Computed values

When β-Si3N4(0001) with 6.0 NH2 and 6.0 NH per nm², after adsorbing 2.7 HF per nm² (1.50 nm² cell) is calculated with r2SCAN+rVV10 (remark: from a provisional projection), the back-bond strength as mean ICOHP before modification, Si–N bonds that stay intact at surface Si bonding to 1 added F is -8.21 eV and the post-modification mean ICOHP of surviving back bonds to N at surface Si bonded to 1 added F is -8.52 eV.